First-principles data

Calculations on C15b Laves phase CaMgNi4 with PET-OMat-S (machine-learned potential) (remark: without LO-TO splitting) yield a highest-frequency Γ mode without LO–TO splitting of 288 cm⁻¹. Calculations on ordered Mg0.5Cd0.25Zn0.25O (space group P-4m2, no. 115) (+1% uniaxial strain parallel to [001]) with r2SCAN (remark: without LO-TO splitting) yield a highest-frequency Γ mode without LO–TO splitting of 632 cm⁻¹.